Computed values

| Crystal | Symmetry | System | Theory | Remark | Quadrupole coupling eQVzz/h of ¹¹⁵In [MHz] | Net spin on the atom (in its Voronoi cell) [electrons] |
|---|---|---|---|---|---|---|
| InGaZnO<sub>4</sub> | P2/m | Si–vacancy defect pair (Si<sub>Ga</sub>–V<sub>Ga</sub>), Ga and Zn ordered in rows, charge -1, spin 1/2, about C1 symmetry, nucleus: In with 6 O at 2.09 to 2.29 Å, 4.83 Å from the atom with the most spin | r2SCAN on HSE06 geometries | this charge is never the stable one | 209 | 0.000 |
| bixbyite In<sub>2</sub>O<sub>3</sub> | Ia-3 | Cu-for-In substitution (Cu<sub>In</sub>), charge +1, spin 3/2, on the In site with 6 O at a mean 2.18 Å, about C1 symmetry, nucleus: In with 6 O at 2.11 to 2.26 Å, 3.97 Å from the atom with the most spin | PBEsol on HSE06 geometries | the ground state is unsure; not a gapped ground state in this method | -120 | -0.001 |